Calculated properties

When ScCu4Al (F-43m) is calculated with HSE, the electronic DOS in a window of about ±0.4 eV centered on the Fermi energy is 0.209 states/eV per atom.